Simulation summary

## gas-phase reaction Ge(OiPr)4 + H2O → Ge(OH)(OiPr)3 + iPrOH
ωB97M(2)//PBE0-D3(BJ) results
remark: not checked against measurements; the barrier from the reactants' complex may be much higher
enthalpy of activation at 298 K (one step, relative to separated reactants): 57.6 kJ mol⁻¹

## gas-phase reaction HF + Si(OSiH3)3 → H + SiF(OSiH3)3, second reactant: a molecular model of an E′ centre, which is a threefold Si with an unpaired electron; surface modeled: silica
r2SCAN-D4//ωB97X-D3(BJ) results
remark: not checked against measurements
enthalpy of the doublet transition state relative to the separated reactants at 298 K: 32.8 kJ mol⁻¹

## gas-phase reaction Al(CH3CH(CH2)CH3)Br2 → AlHBr2 + CH3C(CH2)CH3
ωB97M-V//PBE0-D3(BJ) results
remark: this method missed its lab check on main-group barriers
one-step enthalpy of activation, 298 K: 115.2 kJ mol⁻¹

## PtCl₂(CO) + HCl → PtHCl₃(CO) (gas phase, oxidative addition)
r2SCAN-D4//ωB97X-D3(BJ) results
remark: the same calculation in ωB97M-V missed its lab check on activation energies
enthalpy barrier at 298 K with respect to the free reactants on the singlet potential energy surface: -6.6 kJ mol⁻¹

## RhCl(CO) + HI → RhHClI(CO) (gas phase, oxidative addition)
ωB97M-V//ωB97X-D3(BJ) results
remark: this method missed its lab check on activation energies
enthalpy barrier at 298 K with respect to the free reactants on the singlet potential energy surface: -31.8 kJ mol⁻¹

## WOCl₄ + Zn(C₂H₅)₂ → WO(C₂H₅)Cl₃ + Zn(C₂H₅)Cl (gas-phase ligand exchange)
PBE0-D3(BJ)//ωB97X-D3(BJ) (ωB97X-V for some structures) results
remark: not checked against measurements
enthalpy barrier at 298 K with respect to the free reactants on the singlet potential energy surface: -23.6 kJ mol⁻¹

## gas-phase reaction VBr4 + H2O → VBr3(OH) + HBr
PBE0-D3(BJ) results
remark: not checked against measurements; the barrier from the reactants' complex may be much higher
enthalpy of activation at 298 K (one step, relative to separated reactants): 38.0 kJ mol⁻¹
single-step activation entropy from isolated reactants at T = 298 K, p = 1 bar: -135 J/(mol K)

## gas-phase reaction SiH2Cl2 → SiHCl + HCl
ωB97M-V//PBE0-D3(BJ) results
remark: not checked against measurements
Δ‡H at 298 K (one step): 295.3 kJ mol⁻¹
one-step Gibbs energy of the transition state relative to the reactants at 298 K and 1 bar: 289 kJ mol⁻¹
one-step Gibbs energy of the transition state relative to the reactants at 500 K and 1 bar: 285 kJ mol⁻¹
one-step Gibbs energy of the transition state relative to the reactants at 700 K and 1 bar: 281 kJ mol⁻¹

## the gas-phase reaction SiHMe(OEt)2 → SiMe(OEt) + EtOH
CCSD(T)//PBE0-D3(BJ) results
remark: not checked against measurements
Δ‡H at 298 K (one step): 328.9 kJ mol⁻¹

## gas-phase ligand exchange Pt(MeCp)(CH3)3 + BH3 → PtH(MeCp)(CH3)2 + BH2CH3
PBE0-D3(BJ)//ωB97X-D3(BJ) results
remark: not checked against measurements
enthalpy barrier at 298 K with respect to the free reactants on the singlet potential energy surface: 45.5 kJ mol⁻¹

## gas-phase reaction SiH(NMe2)3 + NH3 → SiH(NH2)(NMe2)2 + HNMe2
ωB97M-V//PBE0-D3(BJ) results
remark: not checked against measurements; the barrier from the reactants' complex may be much higher
enthalpy of activation at 298 K (one step, relative to separated reactants): 109.5 kJ mol⁻¹
single-step activation free energy from separated reactants at 298 K and 1 bar: 160 kJ mol⁻¹
single-step activation free energy from separated reactants at 500 K and 1 bar: 195 kJ mol⁻¹
single-step activation free energy from separated reactants at 700 K and 1 bar: 229 kJ mol⁻¹

## gas-phase reaction SeBr2 + H2O → SeBr(OH) + HBr
ωB97M-V//PBE0-D3(BJ) results
remark: not checked against measurements; the barrier from the reactants' complex may be much higher
enthalpy of activation at 298 K (one step, relative to separated reactants): 96.0 kJ mol⁻¹
single-step activation free energy from separated reactants at 298 K and 1 bar: 139 kJ mol⁻¹
single-step activation free energy from separated reactants at 500 K and 1 bar: 170 kJ mol⁻¹
single-step activation free energy from separated reactants at 700 K and 1 bar: 200 kJ mol⁻¹

## gas-phase reaction SnMe3(OiPr) → SnHMe3 + Me2CO
CCSD(T)//PBE0-D3(BJ) results
remark: not checked against measurements
Δ‡H at 298 K (one step): 199.6 kJ mol⁻¹

## gas-phase reaction La(OMe)3 → LaH(OMe)2 + HCHO
CCSD(T)//PBE0-D3(BJ) results
remark: not checked against measurements; the saddle lies below the separated products; a lower saddle may have been missed
Δ‡H at 298 K (one step): 190.1 kJ mol⁻¹

## gas-phase reaction Hf(CH3O)(MeCp)2(CH3) + C6H5OH → Hf(OC6H5)(MeCp)2(CH3) + CH3OH, second reactant: a molecular model of a phenolic hydroxyl; surface modeled: an oxidised carbon mask, or a resist
PW6B95-D3(BJ)//ωB97X-D3(BJ) results
remark: not checked against measurements
enthalpy barrier at 298 K with respect to the free reactants on the singlet potential energy surface: -6.0 kJ mol⁻¹

## gas-phase protolysis Pt(acac)2 + HI → Pt(acac)I + Hacac, Hacac: acetylacetone (enol), acac: acetylacetonate
ωB97M-V//ωB97X-D3(BJ) results
remark: this method missed its lab check on activation energies
enthalpy barrier at 298 K with respect to the free reactants on the singlet potential energy surface: 88.9 kJ mol⁻¹

## gas-phase reaction SiMe2(NMe2)2 + NH3 → SiMe(NH2)(NMe2)2 + CH4
ωB97M-V//PBE0-D3(BJ) results
remark: not checked against measurements; the barrier from the reactants' complex may be much higher
enthalpy of activation at 298 K (one step, relative to separated reactants): 215.3 kJ mol⁻¹
single-step activation free energy from separated reactants at 298 K and 1 bar: 264 kJ mol⁻¹
single-step activation free energy from separated reactants at 500 K and 1 bar: 296 kJ mol⁻¹
single-step activation free energy from separated reactants at 700 K and 1 bar: 328 kJ mol⁻¹

## gas-phase reaction Y(OtBu)3 → Y(OH)(OtBu)2 + Me2C=CH2
PBE0-D3(BJ) results
remark: not checked against measurements
Δ‡H at 298 K (one step): 267.0 kJ mol⁻¹
S_TS − S_reactants at 298 K and 1 bar, single step: -4 J/(mol K)

## the gas-phase reaction Ge(OEt)2 → GeH(OEt) + MeCHO
ωB97M(2)//ωB97M-V results
remark: not checked against measurements; the saddle lies below the separated products
Δ‡H at 298 K (one step): 150.5 kJ mol⁻¹

## insertion channel of the gas-phase SiCl₂ + SiHCl₃ reaction leading to SiHCl₂SiCl₃
CCSD(T)//ωB97X-D3(BJ) results
remark: the same calculation in ωB97M-V missed its lab check on activation energies
enthalpy barrier at 298 K with respect to the free reactants on the singlet potential energy surface: 56.4 kJ mol⁻¹

## abstraction SiBr₄(g) + SiH₃(g) → SiBr₃(g) + SiH₃Br(g)
r2SCAN-D4//ωB97X-D3(BJ) results
remark: the same calculation in ωB97M-V missed its lab check on activation energies
enthalpy of the doublet transition state relative to the separated reactants at 298 K: 13.4 kJ mol⁻¹

## gas-phase reaction Zn(OEt)2 + NH3 → Zn(NH2)(OEt) + EtOH
PBE0-D3(BJ) results
remark: not checked against measurements; the saddle lies below the separated products; the reactants first form a complex; the barrier from the reactants' complex may be much higher
enthalpy of activation at 298 K (one step, relative to separated reactants): -13.2 kJ mol⁻¹
single-step activation entropy from isolated reactants at T = 298 K, p = 1 bar: -151 J/(mol K)

## the gas-phase reaction Hf(NMe2)4 → HfH(NMe2)3 + MeN=CH2
r2SCAN-D4//PBE0-D3(BJ) results
remark: not checked against measurements; the saddle lies below the separated products
Δ‡H at 298 K (one step): 170.4 kJ mol⁻¹

## gas-phase reaction Ge(nPr)Cl3 → GeHCl3 + propene
CCSD(T)//PBE0-D3(BJ) results
remark: not checked against measurements
Δ‡H at 298 K (one step): 337.3 kJ mol⁻¹